| compound | symmetry | functional | remark | formation energy from the elements [eV/atom] |
|---|---|---|---|---|
| La3Pd4Pb4 | Immm | TM | doubtful: it includes the strain energy of another functional's geometry | -0.56 |